DFT results

Li22Co11O20F4 (C2), element: Li by r2SCAN+U → computed Eg of the Li-free host 1.22 eV
Li2MnVO4F (Pnma), element: Li by r2SCAN+U → computed Eg of the Li-free host 0.76 eV
Li2CuVO4 (Pna2_1), element: Li by r2SCAN+U → computed Eg of the Li-free host 0.21 eV